Computed values

Q: What does PBEsol ΔSCF on HSE06 geometries give for a Hf atom (bonded to 4 O at 1.95 to 2.24 Å and 1 Hf at 3.16 Å; 1.7 Å from the defect's centre; 1.0 Å into the monoclinic HfO2 from the interface) at an O vacancy (charge -1; spin moment 1 μB; 0.8 Å into the monoclinic HfO2 from the interface) in a stack of m-HfO2(001) on a-SiO2 (remark: atoms' shifts narrowly missed their lab check; one small model of the interface; includes a move of the unpaired electrons, which photoemission may not show; the frozen core made Hf's shifts 21% too large in test molecules)?
A: The Hf 4f final-state shift relative to the mean line of the defect-free monoclinic HfO2 interior is -0.51 eV.